Computed values

According to r2SCAN, a Zn atom (neighbours O at 1.90, 1.92, 1.92 and 2.03 Å; nearest metal Zn at 2.88 Å; 2.3 Å from the defect) at interstitial H (charge +1; as a hydroxyl; nearest metals Zn at 2.3 Å, Zn at 2.3 Å, Zn at 2.4 Å, Zn at 2.6 Å and Zn at 2.9 Å) in amorphous gallium zinc oxide with an atomic Ga:Zn ratio of 1:5 (remark: such values missed their lab check; a learned potential made the glass) has a C_Q(⁶⁷Zn) of 22.5 MHz and a quadrupolar asymmetry parameter η_Q of 0.51.